First-principles data

formula  symmetry  system  method  remark  result
orthorhombic Co3NiSi4Ta2  No. 21  -  HSE06 hybrid DFT  doubtful: the cell isn't fully relaxed  atomic volume 12.6 A^3/atom
tetragonal CrF6Ta  No. 123  P4/mmm-ordered, unlike-pair fraction 67%  DFT (PBEsol)  -  D_calc 4.316 g/cm^3; average distance from each atom to its closest neighbor 1.969 Å
hexagonal NbS2Se6W3  No. 187  -  MS0  doubtful: it includes the strain energy of another functional's geometry  formation energy from the elements -0.62 eV per atom
hexagonal AlIr2SnZr2  No. 187  in the Zr2Ir2GaAl lattice  r2SCAN+rVV10  -  theoretical electronic band gap 0.00 eV